DFT results

one H2O molecule on free-standing graphene containing a divacancy with 4 N atoms substituted at its rim (dissociated and chemically bound to the sheet) was studied in r2SCAN+rVV10 (remark: one such state, which may not be the lowest), where its d(COM–sheet mid-plane) equals 1.19 Å, its in-plane c.m. offset from the middle of the defect equals 0.88 Å, its Bader charge of the molecule's atoms together equals 0.48 e, its distance between the closest pair of molecule O and sheet N atoms equals 1.35 Å, its distance between the closest pair of molecule H and sheet N atoms equals 1.04 Å and its longest O-H distance between the molecule's formerly bonded atoms equals 2.208 Å.